NbS2H (R3m), sheet, 3 layers
functional: r2SCAN meta-GGA
remark: doubtful
ionization energy: 6.42 eV

Hf2N2Se (P63/mmc), Si substituting for N, 1 in 16
functional: PBE0-1/3
remark: doubtful
computed widest gap near the Fermi level: 1.619 eV
computed gap between filled and empty levels: 1.619 eV